## dissociation of WOCl4* into WCl4* and O* on the Si-terminated (112) surface of tetragonal WSi2 precovered with 14.5 Si/nm², lateral cell area: 1.24 nm²
rev-vdW-DF2 results
remark: this method puts whole depositions too far uphill; the surface itself rearranges; the layer rearranges into a lower form than its reference; an adsorbed state may be short-lived; the search may have missed a lower arrangement of the layer
reaction energy relative to isolated adsorbed species, without coadsorbate interactions: -1.10 eV

## amorphous In-Ga oxide (In:Ga = 2:1), O atom (neighbours Ga at 2.00 Å (which has 5 O), In at 2.03 Å (5 O), In at 2.22 Å (6 O); 2.71 Å from the defect) at an O vacancy (charge 0; the missing O was bonded to 2 In and 1 Ga; nearest metals In at 1.7 Å, Ga at 1.9 Å, In at 2.4 Å, In at 3.4 Å and In at 3.4 Å), 1 eV broadening, energy scale calibrated to ZnO's measured peak
LAK with a full core hole on r2SCAN geometries results
remark: such values missed their lab check; a learned potential made the glass; it may ionize in a larger cell
oxygen K-edge photoabsorption onset (defined by σ reaching 0.25 Mb): 530.89 eV
intensity-weighted mean energy of the O K-edge absorption (528–548 eV): 538.20 eV
E_peak (O K-edge XAS, peak 1 of 3): 533.3 eV
hν at the 2nd of 3 O K-edge absorption maxima: 537.6 eV
position of the 3rd of 3 oxygen K-edge X-ray absorption peaks: 545.3 eV

## aminated monoclinic HfO2(001), with 3.8 bridging NH2 and 3.8 bridging OH per nm², band of the antisymmetric N-H stretch of NH2 bonded to two Hf (2 modes per cell) at the reacting site before the step N-H* + MoO2Cl2 → N-MoO2Cl* + HCl, 1.1 nm² cell
r2SCAN+rVV10 results
remark: such values missed their lab check in r2SCAN+rVV10
intensity-weighted average harmonic wavenumber: 3556 cm^-1
ν_anh (Morse estimate): 3399 cm^-1
ν̃_harm with H replaced by ²H: 2617 cm^-1

## lone Mn adatom on stepped Rh(111) at the B step (triangular microfacet)
transition-state theory on r2SCAN+rVV10 with PBEsol's prefactor results
remark: this method missed its lab check on barriers; the slab's magnetism may be an artefact
jump rate per path parallel to the step at its foot, 25 °C: 4.3e+06 s⁻¹
jump rate per path parallel to the step at its foot, 100 °C: 6.1e+07 s⁻¹
jump rate per path parallel to the step at its foot, 250 °C: 1.3e+09 s⁻¹
jump rate per path parallel to the step at its foot, 400 °C: 6.7e+09 s⁻¹

## lone Cu adatom on stepped Zn(0001) at the B step (triangular microfacet)
transition-state theory on RPBE with r2SCAN+rVV10's prefactor results
remark: the same calculation in r2SCAN+rVV10 missed its lab check on barriers
jump rate per path parallel to the step at its foot, 25 °C: 3.9e+06 s⁻¹
jump rate per path parallel to the step at its foot, 100 °C: 5.9e+07 s⁻¹
jump rate per path parallel to the step at its foot, 250 °C: 1.3e+09 s⁻¹
jump rate per path parallel to the step at its foot, 400 °C: 7.4e+09 s⁻¹

## third saddle point in the aqueous-phase reaction of F⁻ with the Zr-O bond of Zr(OH)3-OZr(OH)3 (ZrO2 cluster model), 1 further explicit water, etchant at 1 mol/L, a path on which the metal first binds the new group; at this point: Zr-O breaks
ωB97M-V/SMD//B3LYP-D4 results
Wiberg bond index of the Zr–O bond to the leaving group: 0.10
net atomic charge of the zirconium centre from intrinsic atomic orbitals: 1.77 e
IAO charge on the leaving O: -0.86 e

## dimerized (100) surface of Si0.5Ge0.5 with (2×1) periodicity and one chlorine atom adsorbed on each dimer atom, surface Si atom (bonded to 2 Si and Ge, and to F of the adsorbate; 3.3 Å below the adsorbate-free surface's top heavy atom) beside reacted ClF3 (split into Cl (on Si) and 3 × F (on Si)), surface coverage 0.82 nm⁻²
r2SCAN+rVV10 results
remark: one random arrangement of the alloy; other products may be lower
lower end of the Si–Si bond-length range: 2.35 Å
d_max(Si–Si): 2.42 Å
length of the Si–Ge bond: 2.39 Å
bond length between surface Si and adsorbate F: 1.60 Å

## metathesis reaction SiBr2(CH3)2 + Al(CH3)3 → SiBr(CH3)3 + Al(CH3)2Br in the gas phase
ωB97M-V//ωB97X-D3(BJ) results
κ_Eckart (highest TS, 100 °C): 1
κ_Eckart (highest TS, 200 °C): 1
κ_Eckart (highest TS, 300 °C): 1
κ_Eckart (highest TS, 400 °C): 1

## amorphous gallium zinc oxide with an atomic Ga:Zn ratio of 5:1, O atom (neighbours Ga at 1.79 Å (which has 4 O), Ga at 1.91 Å (5 O), Ga at 2.01 Å (4 O); 2.52 Å from the defect) at interstitial H (charge -1; as H on metal; nearest metals Ga at 1.6 Å, Ga at 2.3 Å, Ga at 2.6 Å, Ga at 3.0 Å and Ga at 3.2 Å)
r²SCAN results
remark: such values missed their lab check; a learned potential made the glass; usually not the lowest form at this charge
¹⁷O QCC (C_Q): 5.46 MHz
asymmetry parameter η of the electric field gradient tensor: 0.68

## hydroxylated α-Al2O3(0001), with 15.3 bridging OH per nm², reaction O-H* + O-Ga(OH)2* → (O)2Ga(OH)* + H2O (condensation; following O-H* + GaMe3 → O-GaMe2* + CH4 and then O-GaMe2* + H2O → O-GaMe(OH)* + CH4 and then O-GaMe(OH)* + H2O → O-Ga(OH)2* + CH4; the grafted Ga is bonded to one O and one OH of the surface), 1.37 nm² cell
HSE06-D3(BJ)//r2SCAN+rVV10 results
remark: not checked against measurements
barrier height ΔE‡: 0.84 eV
activation barrier for the reverse reaction, starting from the adsorbed products: 0.48 eV

## reaction CoCp(CO)2* → Co(cyclo[CCHCHCHCH])(CO)2* + H* on Co/Si-terminated CoSi(100) precovered with 14.1 Si per nm², lateral cell area: 1.56 nm²
RPBE//rev-vdW-DF2 results
remark: the barrier may be too high, as the path starts above the reactants' lowest state; the surface itself rearranges
apparent activation barrier, referenced to the gas-phase reactant: 1.34 eV

## amorphous In-Ga-Zn oxide (In:Ga:Zn = 5:1:6), In atom (with a share of the trapped electrons; neighbours O at 2.17, 2.19, 2.20, 2.27 and 2.38 Å; nearest metal Zn at 2.71 Å; 2.01 Å from the defect) at an O vacancy holding one H (charge -1; as H on metal; the missing O was bonded to 1 In, 1 Ga and 2 Zn; nearest metals Ga at 1.5 Å, Zn at 1.9 Å, In at 2.0 Å, Zn at 2.7 Å and Zn at 2.8 Å)
r²SCAN results
remark: a learned potential made the glass; it may ionize in a larger cell; metals trap two of the electrons, and in HSE06 such forms are almost never as stable as charge +1
defect-induced increase in the s-electron population of the atom's sphere: 0.08

## parallel bilayer of GeI2 midway between AbC AbC and AbC BcA stacking, atomic planes listed from the bottom, A/B/C for anions and a/b/c for cations
rev-vdW-DF2 results
remark: not checked against measurements; sensitive to the choice of valence shells
E_rel (reference: AbC AbC stacking): 18.94 meV per unit cell
interlayer distance between facing atomic planes: 3.513 Å

## ZrO2 (Pca2₁), (011)-oriented layer strained biaxially by +1%, whole-crystal polarization flip by way of the tetragonal polymorph
PBEsol results
remark: the same calculation in r2SCAN+rVV10 missed its lab check; real films switch at far lower fields
intrinsic switching field from the maximum slope of the energy path, forward: 10.6 MV/cm
backward intrinsic coercive field (maximum-slope estimate from the switching path): 10.4 MV/cm

## wurtzite aluminium nitride, sulfur–vacancy complex (S_{N}–V_{Al}), charge -1, spin 1/2, about C1 symmetry, nucleus: Al with 3 N at 1.86 to 1.88 Å and 1 S at 2.23 Å, 5.16 Å from the atom with the most spin
r2SCAN on HSE06 geometries results
²⁷Al CQ: 7.70 MHz
spin density integrated over the atom's Voronoi cell: 0.010 electrons

## *MoO2Cl2 → *MoO2Cl + *Cl on Mo(321) predosed with chlorine to 7.2 atoms nm⁻², lateral cell area: 1.11 nm²
r2SCAN+rVV10//rev-vdW-DF2 results
remark: the same calculation in rev-vdW-DF2 missed its lab check on clean surfaces' barriers; the layer rearranges into a higher form than its reference, and a lower one may exist; the saddle is mainly another motion than the bond's breaking
Ea from the adsorbed reactant: 0.49 eV
apparent activation barrier, referenced to the gas-phase reactant: -3.43 eV